Simulation summary

Q: What does r²SCAN give for InAl3N2Sb2 (Cmm2)?
A: The reflectivity at 589 nm is 43.24 %, the optical constant n at 589 nm is 3.130, the extinction coefficient at 589 nm is 2.236, the optical constant n at 193 nm is 1.447 and the extinction coefficient at 193 nm is 2.182.

Task: estimate the GGA-PBEsol result for monoclinic GaIn₂P₃ (C2/m, monoclinic).
Answer: reflectivity at 589 nm 50.72 %, optical constant n at 589 nm 4.117, extinction coefficient at 589 nm 2.689, optical constant n at 193 nm 1.010 and extinction coefficient at 193 nm 2.301

Task: estimate the r2SCAN+D3(BJ) result for monoclinic hafnium triselenide (P2₁/m, monoclinic) (under biaxial strain of -3% in the (001) plane, other dimensions fixed) (remark: doubtful: the smearing may have much effect on the result).
Answer: reflectivity at 589 nm 34.53 %, optical constant n at 589 nm 3.365 and extinction coefficient at 589 nm 1.226

Q: What does B3PW91 give for monoclinic CdZnSbN₃ (Cm, monoclinic)?
A: The reflectivity at 589 nm is 20.15 %, the optical constant n at 589 nm is 2.547, the extinction coefficient at 589 nm is 0.421, the optical constant n at 193 nm is 2.215 and the extinction coefficient at 193 nm is 1.089.

Task: estimate the SCAN result for trigonal HgCd₂Se₂Te (P3m1, trigonal).
Answer: reflectivity at 589 nm 28.41 %, optical constant n at 589 nm 3.156, extinction coefficient at 589 nm 0.602, optical constant n at 193 nm 1.819 and extinction coefficient at 193 nm 1.624

Q: What does r²SCAN give for rhombohedral Al₄CuCo₂Ru (R3̄m, rhombohedral)?
A: The reflectivity at 589 nm is 52.92 %, the optical constant n at 589 nm is 2.149, the extinction coefficient at 589 nm is 2.888, the optical constant n at 193 nm is 2.147 and the extinction coefficient at 193 nm is 2.416.

Q: What does r²SCAN give for trigonal NiCo₂Nb₃Si₃ (P3m1, trigonal) (+1% strain applied along the [0001] axis)?
A: The reflectivity at 589 nm is 49.62 %, the optical constant n at 589 nm is 4.851, the extinction coefficient at 589 nm is 2.070, the optical constant n at 193 nm is 1.526 and the extinction coefficient at 193 nm is 2.588.

Task: estimate the rev-vdW-DF2 result for tetragonal Zn₃Sn₂CaO₆ (P4mm, tetragonal).
Answer: reflectivity at 589 nm 20.02 %, optical constant n at 589 nm 2.506, extinction coefficient at 589 nm 0.490, optical constant n at 193 nm 1.768 and extinction coefficient at 193 nm 0.967